{"compound": "amorphous In2O3 (a-In2O3)", "system": "O atom (bonded to 3 In; 1.58 Å from the defect) at interstitial H (charge -1; as a hydroxyl; nearest metals In at 2.4 Å, In at 2.5 Å, In at 2.7 Å, In at 2.9 Å and In at 2.9 Å)", "method": "HSE06 on r²SCAN geometries", "remark": "such values missed their lab check; a learned potential made the glass; it may ionize in a larger cell; metals trap two of the electrons, and in HSE06 such forms are almost never as stable as charge +1; includes a lasting rearrangement of the glass", "quadrupole coupling C_Q of ¹⁷O [MHz]": 4.10}
{"compound": "tetragonal SrTiO3", "system": "substitutional Mn impurity at the Ti site, charge -1, spin 2, about C1 symmetry, nucleus: O with 1 Ti at 1.93 Å, 1 Mn at 1.94 Å and 4 Sr at 2.71 to 2.79 Å, 1.94 Å from the atom with the most spin", "method": "PBEsol on HSE06 geometries", "remark": "some of the distortion may be the host's own", "isotropic ¹⁷O hyperfine coupling a [MHz]": -0.29, "axial ¹⁷O hyperfine coupling b (A∥ = a + 2b) [MHz]": 1.36, "quadrupole coupling eQVzz/h of ¹⁷O [MHz]": -2.71, "net spin on the atom (in its Voronoi cell) [electrons]": 0.035}
{"compound": "GaAl3P4", "space_group": "P-43m, no. 215", "system": "substitutional Fe impurity at the Al site, an ordered alloy, in the growth that favours it most, with chemical potentials relative to the elements of -0.51 eV for Fe and -1.1 eV for Al", "method": "r²SCAN with HSE06 band edges", "remark": "not converged with the cell's size; not checked against measurements", "formation energy with Fermi level at valence band top (charge +1) [eV]": 1.51}
{"compound": "scission of the In-O linkage in In(OH)2(H2O)-OSn(OH)3, a cluster model for an oxide containing In, Ga, Zn or Sn such as IGZO or ITO, by HCl in water", "system": "3 further explicit waters, etchant at 1 mol/L, its parts already together, a path on which the metal first binds the new group", "method": "ωB97M-V/SMD//B3LYP-D4", "remark": "this method missed its lab check; the metal has fewer neighbors than in many solids, so may react far more easily than its film; the metal may hold too few waters; ωB97M-V's barriers on metals are below measured ones; forms with a further bridge, which can be much lower, were left out", "gas-phase electronic part of the Gibbs energy barrier at 25 °C [kJ/mol]": -16.1, "continuum solvation part of the Gibbs energy barrier at 25 °C [kJ/mol]": 55.8, "zero-point part of the Gibbs energy barrier at 25 °C [kJ/mol]": 3.5, "thermal enthalpy part of the Gibbs energy barrier at 25 °C [kJ/mol]": -5.1, "entropic (-TΔS) part of the Gibbs energy barrier at 25 °C [kJ/mol]": 10.4}
{"compound": "InAl3As4", "space_group": "P-43m, no. 215", "system": "substitutional Bi impurity at the As site, an ordered alloy, in the growth that favours it most, with chemical potentials relative to the elements of 0 eV for Bi and -0.6 eV for As", "method": "r²SCAN with HSE06 band edges", "remark": "not checked against measurements", "formation energy with Fermi level at valence band top (charge 0) [eV]": 0.89, "formation energy with Fermi level in mid gap [eV]": 0.89}
{"compound": "Al(N(CH3)2)2Cp adsorbed on the Al termination of NiAl(100)", "method": "r²SCAN+rVV10//rev-vdW-DF2", "remark": "the same calculation in rev-vdW-DF2 missed its lab check; an adsorbate's ring lies on the surface, and has nearly left its metal", "formation energy (against Al(N(CH3)2)2Cp(g)) [eV]": -4.56, "formation energy (against Al(s), CH4(g), NH3(g) and H2(g)) [eV]": 5.89}
{"compound": "indium zinc oxide (amorphous, 1 In per 2 Zn)", "system": "In atom (bonded to 6 O; 3.39 Å from the defect) at an O vacancy (charge 0; the missing O was bonded to 2 In and 2 Zn; nearest metals In at 1.8 Å, Zn at 1.8 Å, Zn at 2.5 Å, In at 2.7 Å and Zn at 3.1 Å)", "method": "r2SCAN meta-GGA", "remark": "such values missed their lab check, which had only other elements; a learned potential made the glass", "quadrupole coupling C_Q of ¹¹⁵In [MHz]": 126, "field-gradient asymmetry η": 0.66}
{"compound": "theta-TaN(0001) terminated by Ta", "system": "ordered monolayer of the phosphonic acid C12H27O3P (R-PO(OH)2 → RPO3H* + ½ H2, R = dodecyl)", "method": "BEEF-vdW on rev-vdW-DF2 geometries", "remark": "not checked against measurements; the uncoated surface has a lower, rebuilt form; a small difference, which magnifies errors; at one density or more, a head's P has sunk onto the metal, so it's no plain phosphonate; at one density or more, a packing with broken molecules is lower, so the layer may not last; at one density or more, a proton has passed between the heads, so the equation gives their average form; at one density or more, a packing that reacted further is lower, so the layer may not last", "reaction energy per added molecule (on going from 3.36 to 3.84 per nm², negative if favourable) [eV]": -5.0}
{"compound": "amorphous In-Zn oxide (In:Zn = 1:1)", "system": "O atom (bonded to 2 In and 2 Zn; 2.92 Å from the defect) at interstitial H (charge -1; as a hydroxyl; nearest metals Zn at 2.4 Å, Zn at 2.5 Å, Zn at 2.6 Å, Zn at 2.8 Å and In at 3.3 Å)", "method": "r2SCAN meta-GGA", "remark": "not checked against measurements; a learned potential made the glass; it may ionize in a larger cell; metals trap two of the electrons, and in HSE06 such forms are almost never as stable as charge +1; without the cell's charged background, about 0.2 eV higher per unit of positive charge; with the core hole its sign may differ", "initial-state O 1s binding-energy shift (relative to its element's mean in the defect-free film) [eV]": -0.16, "initial-state O 1s binding-energy shift (relative to the same atom without the defect) [eV]": -0.07}
{"compound": "interstitial hydrogen close to the interface of SiO2 with the (1-100) face of 4H-SiC", "system": "1.8 Å into the amorphous SiO2 from interface 2, bonded to 1 O at charge +1, bonded to 1 C at charge -1", "method": "HISS", "remark": "one site in one model; the H stays a proton, with its electrons on the stack's own atoms; the same calculation in HSE06 missed its lab check", "transition level above valence band of 4H-SiC (+1/0) [eV]": 1.12}
{"compound": "[Ga(C9H6NO)(H2O)4]2+ in water", "system": "octahedral, singlet, ligand bound by 1 phenolic O and 1 ring N; ligand, in any protonation state: 8-hydroxyquinolinate", "method": "ωB97M-V/SMD//B3LYP-D4 with no outer waters", "Wiberg bond order from Ga to the ligand's phenolic O": 0.52, "Wiberg bond order from Ga to the ligand's ring N": 0.45, "lowest Wiberg bond order from Ga to water": 0.36, "highest Wiberg bond order from Ga to water": 0.39}
{"compound": "bilayer of H-MoSTe (Te-Mo-S from the bottom) on H-MoSTe (S-Mo-Te from the bottom) in AbA AcA stacking", "system": "sites lettered from the bottom, anions in capitals", "method": "optB86b-vdW", "remark": "not checked against measurements; sensitive to the choice of valence shells", "energy relative to AbA BaB stacking [meV per unit cell]": 84.19, "interlayer spacing between the facing atomic planes [Å]": 4.143}
{"compound": "diamond cubic Si", "space_group": "Fd-3m, no. 227", "system": "complex of a native Si interstitial and As on a lattice site, net spin 0 μB at charge +3 and 1 μB at charge +2", "method": "DD-r²SCAN", "remark": "one charge is never the lowest (negative U); the pair isn't bound at some charges; such values missed their lab check", "relaxation energy (charge +3, from the geometry of charge +2) [eV]": 0.36, "Huang Rhys factor (charge +3, from the geometry of charge +2)": 18, "effective phonon energy (charge +3, along the +3/+2 configuration coordinate) [meV]": 21, "relaxation energy (charge +2, from the geometry of charge +3) [eV]": 0.26, "Huang Rhys factor (charge +2, from the geometry of charge +3)": 12, "effective phonon energy (charge +2, along the +3/+2 configuration coordinate) [meV]": 21}
{"compound": "hydroxylated α-cristobalite SiO2(101) surface (4.9 ≡Si–OH per nm²) with HF added at 2.5 per nm²", "system": "one impact of a neutral 25 eV Ar atom, incident along the normal, on a line that passes 1.30 Å from O 1.1 Å below the top and 0.26 Å from Si 2.1 Å below the top, slab at 0 K, depths below the host's highest atom, negative above it", "method": "r²SCAN molecular dynamics", "remark": "one trajectory, not a mean", "distance from the projectile to its nearest atom (at 1.2 fs) [Å]": 3.35, "distance from the projectile to its nearest atom (at 7.1 fs) [Å]": 2.93, "distance from the projectile to its nearest atom (at 13 fs) [Å]": 2.62, "distance from the projectile to its nearest atom (at 18.9 fs) [Å]": 2.47, "distance from the projectile to its nearest atom (at 24.9 fs) [Å]": 2.37, "distance from the projectile to its nearest atom (at 30.9 fs) [Å]": 1.92}
{"compound": "indium gallium oxide (amorphous, 2 In per 1 Ga)", "system": "H atom (of a hydroxyl; nearest O at 0.973 and 2.42 Å; its O has In at 2.21 Å (which has 6 O), In at 2.27 Å (5 O), In at 2.33 Å (5 O)) at interstitial H (charge -1; as a hydroxyl; nearest metals In at 2.6 Å, In at 2.6 Å, In at 2.8 Å, In at 2.9 Å and In at 3.3 Å)", "method": "LAK on r²SCAN geometries", "remark": "such values missed their lab check, which had only other elements; a learned potential made the glass; metals trap two of the electrons, and in HSE06 such forms are almost never as stable as charge +1", "quadrupole coupling C_Q of ²H [MHz]": 0.278, "field-gradient asymmetry η": 0.03}
{"compound": "hydrogenated amorphous silicon, with 10% H (modelled as H12Si108)", "system": "reaction Si-Si + CH3OH → Si-OCH3 + H-Si of one molecule with one Si-Si bond, at one 2.36 Å bond picked as typical, with the attacked Si bonded to 4 Si, and the leaving Si to 4 Si at angles of 88°, 102° and 111° to the bond", "method": "transition-state theory on r²SCAN+rVV10", "remark": "not checked against measurements; a learned potential made the glass; may be several orders of magnitude too high; the highest of 3 saddles; no tunnelling or back reaction", "log10 of the rate constant in s⁻¹ (once the molecule is beside the bond, 25 °C)": -36.5}